Simulation summary

Formula & Space group & System & Theory & Result \\
\hline
Ru2NiPt8Au & Pmm2 & 1 + 1 superlattice & DFT-PBEsol & density 19.08 g/cm³; mean distance to the nearest neighbour 2.678 Å; lattice constant a 2.723 Å; lattice constant b 4.528 Å; lattice constant c 14.24 Å; mean distance from Ni to its 12 nearest neighbours 2.701 Å \\
NbMoC$_{2}$ & P6$_{3}$/mmc & - & DFT-r2SCAN & density 7.971 g/cm³; mean distance to the nearest neighbour 2.223 Å; lattice constant a 3.003 Å; lattice constant c 11.36 Å; mean distance from C to its 6 nearest neighbours 2.241 Å \\
MoSe$_{2}$F & R$\bar{3}$m & - & DFT-r2SCAN & density 5.969 g/cm³; mean distance to the nearest neighbour 2.317 Å; lattice constant a 3.355 Å; lattice constant c 23.37 Å; mean distance from Se to its nearest neighbour 2.240 Å \\
Fe2MnPt & P-6m2 & - & DFT-PBEsol & density 11.60 g/cm³; mean distance to the nearest neighbour 2.595 Å; lattice constant a 2.656 Å; lattice constant c 8.475 Å; mean distance from Mn to its 12 nearest neighbours 2.615 Å \\
LiCuSiS$_{3}$ & P1 & (1+1) SL & DFT-PBEsol & density 2.999 g/cm³; mean distance to the nearest neighbour 2.186 Å; lattice constant a 6.278 Å; lattice constant b 6.364 Å; lattice constant c 6.485 Å; mean distance from Cu to its 4 nearest neighbours 2.303 Å \\
CsAlAsH & P3m1 & - & DFT-HSE06 & density 3.940 g/cm³; mean distance to the nearest neighbour 2.152 Å; lattice constant a 4.145 Å; lattice constant c 6.680 Å; mean distance from As to its 3 nearest neighbours 2.506 Å \\
Rb2InGaAs2H2 & P3m1 & 3 + 3 superlattice & DFT-HSE06 & density 4.215 g/cm³; mean distance to the nearest neighbour 2.210 Å; lattice constant a 4.223 Å; lattice constant c 38.83 Å; mean distance from Ga to its nearest neighbour 1.637 Å; mean distance from In to its nearest neighbour 1.829 Å \\
Y$_{2}$InGaC$_{2}$O$_{2}$ & P3m1 & (1+1) SL & DFT-HSE06 & density 5.964 g/cm³; mean distance to the nearest neighbour 2.138 Å; lattice constant a 3.529 Å; lattice constant c 10.80 Å; mean distance from Ga to its 4 nearest neighbours 2.092 Å; mean distance from In to its 4 nearest neighbours 2.220 Å \\